formula	space group	system	method	remark	result
SrTi2Nb2O6	P4/mmm	neutral Nb vacancy, 33-atom cell, from the pure elements	vdW-DF-cx	doubtful: it includes the strain energy of another functional's geometry	formation energy 2.3 eV
Ti₂Si	I4/mcm, #140	-	PET-OMat-S (machine-learned potential)	-	volume per atom 16 Å³/atom